Calculated properties

## ordered Cd<sub>0.2</sub>Hg<sub>0.8</sub>Se<sub>0.2</sub>S<sub>0.6</sub>Te<sub>0.2</sub> [C222]
DFT-LDA results
remark: doubtful: it includes the strain energy of another functional's geometry
mixing energy relative to CdHg<sub>4</sub>Se<sub>4</sub>Te and CdHg<sub>4</sub>S<sub>4</sub>Te in the I-4m2 structure: 5.611 meV per atom